First-principles data

Q: What does the study of a defect (r2SCAN, against HSE06's band edges) give for N on O's site in MgAu2HfO4 (P2/m)?
A: The formation energy of the defect with the Fermi level at mid-gap, under growth conditions that favour it is 3.59 eV.